Calculated properties

| Formula | Symmetry | Case | Functional | Remark | Result |
|---|---|---|---|---|---|
| oxygen interstitial near the heterointerface of an amorphous La2O3 film on amorphous SiO2 | - | 4.4 Å into the amorphous La2O3 from interface 1, bonded to 2 La + 1 Si at charge +2, bonded to 2 La + 1 Si at charge -2 | HISS | one site in one model; includes a wider rearrangement of the stack; the defect moves or rebonds away from this site; its depth differs with its charge; the same calculation in HSE06 missed its lab check | E(0/-2) − E_V, with E_V of amorphous La2O3 2.27 eV |
| AlBrCl3* dissociation to AlBrCl2* + Cl* on the (110) face of Al-terminated D0₂₃ (ZrAl3-type) ZrAl3 | - | - | harmonic transition-state theory on r2SCAN+rVV10//rev-vdW-DF2 | the same calculation in rev-vdW-DF2 missed its lab check on barriers; only an estimate, as no saddle converged; a reactant or product has no intact minimum | log10 k_b (s⁻¹ per site, unit coverages) at 300 °C 8.2 |
| N vacancy in the vicinity of the a-Si3N4/a-Al2O3 interface | - | 3.1 Å into the amorphous Si3N4 from interface 2, at a site bonded to 3 Si | HISS | one site in one model; the glass itself may hold the carrier; not converged with the cell's size; the same calculation in HSE06 missed its lab check | E(+3/+1) − E_V, with E_V of amorphous Si3N4 0.64 eV |
| cubic Y2O3 | Ia-3 | Ni on Y's site, charge -2, spin 1/2, on the Y site with 6 O at a mean 2.28 Å, about C1 symmetry, nucleus: Ni with 3 O at 2.01 to 2.06 Å, part of the defect and with the most spin | DD-PBE0 on HSE06 geometries | not checked against measurements | ⁶¹Ni quadrupole coupling constant 34.4 MHz |
| c-boron nitride | - | Fe(i), charge +1, 1 unpaired electron, no free-carrier scattering, 1e20 defects/cm³, 300 K, relaxation-time approximation | r2SCAN + T-matrix and Boltzmann transport | this method missed its lab check on dopants that give free carriers; the defect's scattering is probably a little low; leaves out scattering by the defect's spin or reorientation; rough, as an atom is too loosely held to be harmonic | phonon frequency at 50% cumulative lattice thermal conductivity 15 THz; MFP at the 50% point of the phonon thermal conductivity accumulation function 31 nm |
| the reaction Al(dmap)I2* → AlI2* + dmap* on Al-terminated NiAl(100) | - | dmap: 1-dimethylamino-2-propoxide | r2SCAN+rVV10//rev-vdW-DF2 | the same calculation in rev-vdW-DF2 missed its lab check; close to its periodic image, so may depend on the cell's size | E_a from the adsorbed reactant 0.81 eV; transition-state energy relative to the gas-phase reactant -2.27 eV |
| gas-phase dissociative ionization e⁻ + SeH(NEt2) → Se(NEt2)⁺ + H + 2 e⁻ | - | - | r2SCAN-D4//ωB97X-D3(BJ) | not checked against measurements | minimum energy thermochemically required for the reaction at 0 K 10.07 eV |
| NH3* → NH2* + H* on Ru(10-15) precovered with 1.2 dmpd nm⁻² | - | 1.69 nm² cell, dmpd: 2,4-dimethylpentadienyl | rev-vdW-DF2 | this method missed its lab check on clean surfaces' barriers; any barrier to entering the layer is left out | transition-state energy relative to the gas-phase reactant -0.32 eV |
| gaseous WF6(thf) | - | name: hexafluoro(tetrahydrofuran)tungsten | binary-encounter-Bethe (BEB) theory on Hartree-Fock orbitals with an ωB97M-V threshold | not checked against measurements | maximum total EI cross section 18.8 Å²; energy of the electron-impact ionisation cross-section maximum 106 eV |
| the reaction Si2Cl6* → SiCl2SiCl3* + Cl* on Co/Si-terminated CoSi(100) precovered with 13.7 Si per nm² | - | 1.17 nm² cell | rev-vdW-DF2 | this method missed its lab check on clean surfaces' barriers | E_a from the adsorbed reactant 0.38 eV; transition-state energy relative to the gas-phase reactant -0.23 eV |
| amorphous GaZnO_x (Ga/Zn = 1/5) | - | Zn atom (bonded to 4 O; to 5 O without the defect; 2.35 Å from the defect) at an O vacancy (charge +2; the missing O was bonded to 5 Zn; nearest metals Zn at 2.3 Å, Zn at 2.3 Å, Zn at 2.4 Å, Zn at 2.6 Å and Zn at 2.7 Å) | LAK on r2SCAN geometries | such values missed their lab check; a learned potential made the glass; includes a lasting rearrangement of the glass; the sign means little, as η is near 1 | ⁶⁷Zn NMR quadrupolar coupling parameter C_Q -15.8 MHz |
| amorphous In-Ga oxide (In:Ga = 1:5) | - | O atom (neighbours Ga at 1.82 Å (which has 3 O), Ga at 1.88 Å (4 O), Ga at 2.00 Å (5 O); 1.69 Å from the defect) at an O vacancy holding one H (charge 0; as H on metal; the missing O was bonded to 3 Ga; nearest metals Ga at 1.9 Å, Ga at 1.9 Å, Ga at 2.5 Å, Ga at 3.3 Å and Ga at 3.5 Å) | LAK on r2SCAN geometries | not checked against measurements; a learned potential made the glass; this form is never the stable one in HSE06 | ¹⁷O isotropic hyperfine coupling constant -76.0 MHz; oxygen-17 principal hyperfine parameter A of smallest magnitude -60.0 MHz; ¹⁷O hyperfine principal value (intermediate in magnitude) -61.0 MHz; largest-magnitude ¹⁷O A-tensor principal component -107 MHz |
| amorphous SiO2 with 4.1 OH per nm² | - | etch step (*O)3Si(OH) + HF(g) + HF(g) → (*O)2SiF(OH) + *OH + HF(g) (HF breaking the Si-O back bond, with a second HF as the proton's relay), at a site where one Si atom starts bonded to O at 1.60, O at 1.63, O at 1.64, O at 1.64 Å, 1.45 nm² cell | rev-vdW-DF2//r2SCAN+rVV10 | r2SCAN+rVV10 missed its lab check on barriers; one patch of a glass that a learned potential made; one site of one small amorphous model; the surface is metastable, as it has a lower form | barrier height measured from the adsorbed state 1.23 eV |
| tetragonal rutile tin(IV) oxide | - | Zn(Sn), charge 0, spin 1, about C2v symmetry, nucleus: Sn with 6 O at 2.01 to 2.08 Å, 4.71 Å from the atom with the most spin, mean of 2 alike | HSE06 | a lower, rearranged state exists | site spin magnetisation (Voronoi-cell integration) 0.000 electrons |
| Ti(NMe2)4 adsorbed on fluorinated rutile TiO2(110), with 5.2 terminal F and 5.2 bridging F per nm² | - | coverage 0.87 per nm², intact | rev-vdW-DF2//r2SCAN+rVV10 | not checked against measurements; the gap nearly closes, so it's sensitive to the cell and method; depends on the slab's thickness; the surface is metastable, as it has a lower form; at best metastable, as a reacted form is lower in r2SCAN+rVV10 | adsorption energy (negative if bound) -1.48 eV |
| a shorted capacitor of polar (Pca21) HfO2 (001) between W(110) electrodes | - | 8 cation planes thick, bcc W strained to fit the film, abrupt single-domain model, polarization counted from cubic fluorite, with 1/2 O added for each outermost cation at its top interface, polarized toward the top interface | PBEsol on r2SCAN+rVV10 geometries | not checked against measurements; includes any change in the interface's reconstruction | relative formation energy ΔE_f (stoichiometric interface as zero, O2 reservoir at 0 K, uncorrected) -4.01 eV per O added |